- Si(100)-(2×1):F with F–Si–Si–F dimers, O atom (in CH2O2; bonded to H and C) of reacted HCOOH (inserted into a surface Si-Si bond), surface coverage 0.85 nm⁻²: HSE06 ΔSCF on r2SCAN+rVV10 geometries (remark: other products may be lower) core-level O 1s binding energy (from the vacuum level of the adsorbate-free surface, calibrated to one measured line) 539.36 eV
- cubic Rh (Fm-3m), random substitution of rhodium by gallium, concentration of 2.9 per 100 host sites, no thermal vibrations, isotropic average: PBEsol + Kubo-Greenwood residual resistivity 9.7 μΩ cm, residual resistivity per defect concentration 3.4 μΩ cm per % of sites
- 5-atom Mn cluster on TiN(111) capped by 1 ML O occupying the N sites of the following layer, lowest-energy structure found, unreacted with the surface: RPBE (remark: the same calculation in r2SCAN+rVV10 missed its lab check; an idealized termination) binding energy per atom against isolated adatoms (positive if bound) -0.11 eV, energy to detach one atom as an isolated adatom -0.03 eV, binding energy per atom against free atoms (positive if bound) 1.97 eV, energy to split into adsorbed clusters of 3 and 2 atoms 0.13 eV
- W(110) surface, bare before 14.2 F per nm² were added, one impact of a neutral 25 eV Ar atom, incident along the normal, aimed at a point 0.1 Å from the middle of the widest gap between the top atoms, on a line that passes 1.92 Å from F 1.6 Å above the top and 1.74 Å from F 1.2 Å above the top, slab at 0 K, at the moment of the greatest force on the projectile: r2SCAN molecular dynamics (remark: one trajectory, not a mean) force on the projectile 47.9 eV/Å, distance from the projectile to the nearest W atom 1.66 Å, depth of the projectile (below the host's highest atom, negative above it) -1.22 Å, kinetic energy of the projectile 3.03 eV